First-principles data

NaV2O4 (space group Pnma) was studied in r²SCANh, where its net magnetization equals 0.00 μB/atom.

lead metatantalate (space group R-3m) was studied in DFT (r2SCAN), where its net magnetization equals 0.00 μB/atom.

Within DFT (r2SCAN), LuMg2TaO6 (space group R3) is found to have a volume per atom of 11.4 Å³/atom.

Within DFT (r2SCAN), ordered CoI0.5Br1.5 (space group P222_1) is found to have a ΔHf of -0.55 eV/atom.